Calculated properties

amorphous In-Ga-O with In:Ga = 1:5, O atom (bonded to 1 In and 2 Ga; 2.56 Å from the defect) at an O vacancy (charge 0; the missing O was bonded to 1 In and 2 Ga; nearest metals Ga at 1.3 Å, Ga at 1.4 Å, In at 2.6 Å, Ga at 3.3 Å and In at 3.7 Å); LAK on r2SCAN geometries (remark: such values missed their lab check; a learned potential made the glass); NQCC C_Q for ¹⁷O: 5.42 MHz
wet-chemical oxidation of the Ge-Ge bond in a GeH(OH)$_2$-GeH$_3$ cluster representing germanium by aqueous ClO⁻, 3 additional explicit water molecules, 1 M etchant, stepwise oxidation; LC-ωPBE-D3(BJ)/SMD//B3LYP-D4 (remark: this method missed its lab check; the change with temperature is unreliable; only the oxidant's O transfer was searched, and its Cl transfer may be much faster; ωB97M-V's barriers for Ge and SiGe are far above those from measured etch rates); log10 of the Eyring rate constant per bond (s⁻¹) at 80 °C and 1 M etchant: -6.2
bilayer of GaSe-type GaInSe2 (Se-In-Ga-Se from the bottom) on SnSe2 in AbC CbbC stacking, site letters run upward, cations lowercase and anions uppercase, layers constrained to equal in-plane lattice constants; rev-vdW-DF2 (remark: not checked against measurements); potential step ΔV (upper minus lower vacuum): 250.7 mV
β-Si$_3$N$_4$ (0001) with surface densities of 6.0 nm⁻² for OH and 6.0 nm⁻² for NH, C atom (in C12H33N4Zr; bonded to 3 H and C; C-C 1.53 Å; one of 3 alike) of reacted Zr(NEtMe)4 (turned into C12H33N4Zr (with H from the slab, on O)), 0.67 nm⁻² coverage; PBEsol ΔSCF on r2SCAN+rVV10 geometries (remark: its lab check passed, but had no case like this; the surface is metastable, as it has a lower form; other products may be lower); binding energy E$_b$ of the carbon 1s level with respect to the vacuum level of the surface without adsorbates (calibrated to one measured line): 290.03 eV
cerium-doped ZrO$_2$ in the polar Pca2_1 phase, Ce on 12.5% of cation sites, -2% biaxially strained (001) film, disorder represented by a single Zr$_{28}$Ce$_4$O$_{64}$ SQS, concerted polarization flip along the tetragonal pathway; DFT-LDA (remark: not checked against measurements); polarization reversal barrier: 16.1 meV per formula unit; energy difference between the reversed and initial states at fixed dopant positions: 5.2 meV per formula unit; half the switched polarization along c: 52.7 μC/cm2
Mo in Im-3m, Cu-P pair (Cu on Mo's site and P on Mo's site), 108-site supercell, 3.29 Å apart, on lattice sites 3.15 Å apart, sharing 4 host neighbours; r2SCAN meta-GGA; shortest P-Mo interatomic distance: 2.69 Å; displacement of P from the ideal lattice site: 0.00 Å
BCl3 adsorbed on bare GaSb(110), coverage 0.63 per nm², intact; HSE06-D3//r2SCAN+rVV10 (remark: the same calculation in r2SCAN+rVV10 missed its lab check); adsorption energy, negative when adsorption is favourable: -0.99 eV
CaF2 in Fm-3m, C on F's site; DD-RSH-CAM; shortest C–F bond length, q = +1: 1.42 Å; off-center displacement of C (charge state +1): 0.35 Å; shortest C–Ca bond length, q = -1: 2.37 Å; off-center displacement of C (charge state -1): 0.00 Å; shortest C–Ca bond length, q = -2: 2.27 Å; off-center displacement of C (charge state -2): 0.00 Å
amorphous phase of In-Ga-Zn-O with 2:3:1 cation stoichiometry, In atom (with a share of the trapped electrons; neighbours O at 2.12, 2.19, 2.23 and 2.45 Å; nearest metal In at 2.75 Å; 2.91 Å from the defect) at interstitial H (charge -1; as a hydroxyl; nearest metals Ga at 2.5 Å, In at 2.7 Å, Ga at 2.9 Å, In at 2.9 Å and Ga at 3.1 Å); HSE06 on r2SCAN geometries (remark: such values missed their lab check, which had only other elements; a learned potential made the glass; metals trap two of the electrons, and in HSE06 such forms are almost never as stable as charge +1); indium-115 quadrupolar coupling C_Q: -418 MHz; electric field gradient asymmetry parameter: 0.43
intergranular titanium diffusion along the Σ3(111)[1$\bar{1}$0] symmetrical tilt boundary in fcc copper; DFT (PBEsol) (remark: the same calculation in r2SCAN missed its lab check); activation energy for diffusion along [1$\bar{1}$0] (including any defect formation energy): 1.93 eV; activation energy for diffusion along [11$\bar{2}$] (including any defect formation energy): 1.93 eV; minimum activation energy over directions, referenced to bulk diffusion: -0.04 eV; difference between grain-boundary and bulk activation energies plus segregation energy (lowest-barrier direction): -0.03 eV
amorphous phase of In-Ga-Zn-O with 1:2:1 cation stoichiometry, O atom (bonded to 2 Ga and 1 Zn; 3.20 Å from the defect) at an O vacancy holding one H (charge +1; as H on metal; the missing O was bonded to 1 In, 1 Ga and 1 Zn; nearest metals Zn at 2.0 Å, Ga at 2.0 Å, In at 2.9 Å, Ga at 3.1 Å and Ga at 3.2 Å); r2SCAN meta-GGA (remark: such values missed their lab check; a learned potential made the glass); NQCC C_Q for ¹⁷O: 5.11 MHz; electric field gradient asymmetry parameter: 0.10
cleavage of the Si–O bond by HF in water for the SiF$_3$-OSiH$_3$ cluster model of SiO$_2$, no explicit water beyond the model, etchant concentration 1 mol·L⁻¹, associative mechanism; PBE0-D3(BJ)/SMD//B3LYP-D4 (remark: this method missed its lab check); overall free-energy barrier ΔG‡ (25 °C, largest climb from the reactants or any earlier minimum): 101.4 kJ/mol; log10 of the Eyring rate constant per bond (s⁻¹) at 25 °C and 1 M etchant: -5.0
the reactant complex of the gas-phase oxidative addition MoBr4 + CH3CH2I → Mo(C2H5)Br4I, triplet; ωB97X-D3(BJ); entropy relative to the separated reactants at 298 K and 1 bar: -154.8 J/(mol K); Hirshfeld charge of the first reactant fragment: -0.23 e; N$_α$ − N$_β$ on the first reactant fragment: 1.97
adsorbate-free Co(0001) surface, ordered monolayer of the carboxylic acid C13H23F3O2 (R-COOH → RCOO* + ½ H2, R = 12,12,12-trifluorododecyl), molecules packed at 3.17 per nm², 1 to a cell; BEEF-vdW on rev-vdW-DF2 geometries (remark: not checked against measurements; uncertain by about 0.2 μB); spin moment of the ferromagnetic slab after coating minus that before: 0.1 μB per molecule
AlMe2(OiPr) adsorbed on hydroxylated monoclinic HfO2(001), with 7.6 bridging OH per nm², 0.95 intact molecules per nm²; ωB97M-V//r2SCAN+rVV10 (remark: not checked against measurements; counts from the monomer, though the vapour can be largely dimers); adsorption energy, negative when adsorption is favourable: -2.90 eV
sphalerite zinc selenide, substitutional barium on the zinc site (Ba$_\text{Zn}$), each chemical potential set to the energy per atom of the pure element; rev-vdW-DF2 with HSE06 band edges (remark: not converged with the cell's size; not checked against measurements); defect formation enthalpy with the Fermi energy at midgap: -0.64 eV; ground-state defect charge for E$_F$ − E$_V$ = E$_g$/2: 0.00 e
monoclinic zirconia, pair made of substitutional aluminum on the zirconium site and substitutional yttrium on the zirconium site (Al$_\text{Zr}$–Y$_\text{Zr}$), charge -2, atom: Al with 6 O at 1.87 to 2.11 Å, part of the defect; PBEsol ΔSCF on r2SCAN geometries (remark: such values missed their lab check, which had only other elements); Al 2p core-level shift with respect to Al_Zr in the -1 charge state: -0.32 eV
the aqueous reaction HF + SnF3(OSi(OH)3) → Si(OH)4 + SnF4, undissociated molecules at 1 mol/L in pure water, no explicit solvent; ωB97M-V/C-PCM//B3LYP-D4 (remark: checked against only a few measurements); free energy of reaction ΔG$_r$ (T = 25 °C): -2.1 kJ/mol
the reactant complex of the gas-phase protolysis Sn(NH2)Cl + NH3 → Sn(NH2)2 + HCl, singlet; PBE0-D3(BJ)//ωB97X-D3(BJ) (remark: not checked against measurements); enthalpy change from the free reactants at 298 K: -63.4 kJ/mol
InGaZnO$_4$ (IGZO) in P2/m, #10, pair made of substitutional lithium on the zinc site and substitutional nitrogen on the oxygen site (Li$_\text{Zn}$–N$_\text{O}$), ordered-cation cell, O site, neighbours 2 Ga + 2 Zn, d$_{avg}$ = 1.99 Å, M = 1 μB (q = +3), M = 2 μB (q = +2), metastable at q = +2; r2SCAN meta-GGA (remark: one charge is never the lowest (negative U)); ΔQ in the one-dimensional configuration coordinate diagram (+3/+2): 3.96 amu^½ Å; largest atom displacement on changing charge state, +3/+2: 0.32 Å
2H-MoSe$_2$ (P63/mmc) with a substitutional Re_Mo density of 6.7×10²⁰ cm⁻³ (4.17% of the Mo sublattice), bulk layered material, ordered neutral dopants, lattice constants fixed at pristine r2SCAN+rVV10 values, SOC neglected; TASK on r2SCAN+rVV10 geometries (remark: not checked against measurements); mean position above E$_v$ of the Re d level in the conduction band: 1.40 eV; Re d-band minimum in the conduction band (relative to E$_V$): 1.30 eV; upper edge of the Re d level in the conduction band relative to the VBM: 1.54 eV; Re d-level occupancy (level in the CB): 3.0 %; Re contribution to the Re d-derived level in the conduction band: 28 %
SiH$_4$(ads) → SiH$_3$(ads) + H(ads) on Si-terminated TaSi$_2$(10$\bar{1}$2), CH$_3$O-precovered at 7.9 nm⁻², slab cell with a surface area of 1.53 nm²; harmonic transition-state theory on optB88-vdW//rev-vdW-DF2 (remark: the same calculation in rev-vdW-DF2 missed its lab check on clean surfaces' barriers; the layer has a lower arrangement that the search missed; the surface itself rearranges; counts from the reactant's rearranged layer; the top may be too high, as its layer is in a higher form than the reactant's; the search may have missed a lower arrangement of the layer; may include a further rebuilding of the surface; any barrier to entering the layer is left out); log10(reaction probability per collision from the gas) at 300 °C, site blocking by the layer ignored: -5.6
amorphous phase of In-Ga-Zn-O with 5:1:3 cation stoichiometry, In atom (bonded to 5 O; 2.58 Å from the defect) at interstitial H (charge -1; as a hydroxyl; nearest metals Zn at 2.3 Å, In at 2.6 Å, Ga at 2.8 Å, In at 2.9 Å and Zn at 3.0 Å); HSE06 on r2SCAN geometries (remark: such values missed their lab check, which had only other elements; a learned potential made the glass; it may ionize in a larger cell; metals trap two of the electrons, and in HSE06 such forms are almost never as stable as charge +1); indium-115 quadrupolar coupling C_Q: -202 MHz
Pd(111) at a terrace loading of 1.0 Cl/nm², etch step *Pd + *Cl → PdCl(g) (the Pd is an adatom, and takes Cl from the terrace), 1.05 nm² slab cell; r2SCAN+rVV10 (remark: not checked against measurements; r2SCAN+rVV10's magnetism here may be an artefact; the open-shell product is less sure); reaction energy to the separated products: 3.39 eV; product desorption energy: 3.34 eV; energy cost of releasing the gaseous product from its lowest adsorbed form found: 3.43 eV